Calculated properties

At the r2SCAN ΔSCF on r2SCAN+rVV10 geometries level, a surface Ga atom (bonded to 4 O, and to O of the adsorbate; 2.7 Å below the adsorbate-free surface's top heavy atom) beside the adsorbed product of the step O-MoO2Cl* + H2O → O-MoO2(OH)* + HCl (earlier: MoO2Cl2 binds at O-H and loses Cl as HCl) on non-crystalline InGaZnO4 carrying 6.9 OH per nm² of surface (adsorbed at an areal density of 0.86/nm²) (remark: its lab check passed, but had no case like this; one small patch, and a learned potential made the glass; the surface is metastable, as it has a lower form; the product may have lower forms) shows a Ga 2p3/2 BE shift from the substrate signal of 0.41 eV, a Ga 2p3/2 CLS in the initial-state approximation, relative to the substrate peak of 0.12 eV and a relaxation contribution to the Ga 2p3/2 chemical shift with respect to the substrate peak of 0.29 eV.